Crystal, Space group, Case, Functional, Remark, Formation energy [eV/atom]
MnNiV2O7, "C2, monoclinic", -, DFT-HSE06, not the ground state; doubtful: it relaxed to a cell whose proportions differ from the given one's by over 8%, -2.21
K2In2I5Br, "P1, triclinic", -, DFT-PBEsol, -, -1.08
Cr2PdTe6, "P-31m, trigonal", "nanosheet, 1-layer", r2SCAN+rVV10, -, -0.24
AuCu2NiSn2, "C2/m, monoclinic", -, WC, doubtful: it includes the strain energy of another functional's geometry, -0.07
Zr2TaSeS4Te, Cm, -, rVV10, -, -1.27
AlGaSb2O8, Cm, -, MACE-MPA-0+D3(BJ) (machine-learned potential), -, -1.97
Ga3Al2N2Sb3, "Cm, monoclinic", -, DFT-r2SCAN, -, -0.18
YAgCuIn, "F-43m, cubic", -, WC, doubtful: it includes the strain energy of another functional's geometry, -0.35